First-principles data

reaction Ir(C2H4)2(acac)(g) + 3 (CH3)2NNH2(g) → Ir(s) + 3 CH3NCH2(g) + 2 C2H4(g) + 3 HCN(g) + 2 CO(g) + 13/2 H2(g), acac: acetylacetonate by rev-vdW-DF2 (remark: this method missed its lab check, putting depositions too far uphill) -> ΔE_rxn (electronic) 8.47 eV, free energy change of the reaction at 200 °C, 1 bar of each gas -2.27 eV, free energy change of the reaction at 300 °C, 1 bar of each gas -4.08 eV, free energy change of the reaction at 400 °C, 1 bar of each gas -5.91 eV
reaction 1/2 [RhCl(CO)2]2(g) + 1/3 H2(g) → Rh(s) + 2 CO(g) + 2/3 HCl(g) + 1/3 Cl(g) by optB88-vdW//rev-vdW-DF2 (remark: this method missed its lab check, putting depositions too far uphill) -> ΔE_rxn (electronic) 2.36 eV, free energy change of the reaction at 200 °C, 1 bar of each gas 0.82 eV, free energy change of the reaction at 300 °C, 1 bar of each gas 0.53 eV, free energy change of the reaction at 400 °C, 1 bar of each gas 0.24 eV
the reaction Ni(dmap)2(g) + 2 SiH4(g) → NiSi2(s) + 2 CH3N(CH3)CH2C(CH3)O(g) + 5 H2(g), dmap: 1-dimethylamino-2-propoxide by optB88-vdW//rev-vdW-DF2 (remark: this method missed its lab check, putting depositions too far uphill) -> ΔE_rxn (electronic) 0.01 eV, free energy change of the reaction at 200 °C, 1 bar of each gas -3.26 eV, free energy change of the reaction at 300 °C, 1 bar of each gas -3.85 eV, free energy change of the reaction at 400 °C, 1 bar of each gas -4.45 eV
reaction 3 MoO2Cl2(g) + 4 H2(g) → Mo(s) + 2 MoOCl3(g) + 4 H2O(g) by RPBE//rev-vdW-DF2 (remark: this method missed its lab check, putting depositions too far uphill) -> ΔE_rxn (electronic) 0.94 eV, free energy change of the reaction at 200 °C, 1 bar of each gas 1.73 eV, free energy change of the reaction at 300 °C, 1 bar of each gas 1.75 eV, free energy change of the reaction at 400 °C, 1 bar of each gas 1.77 eV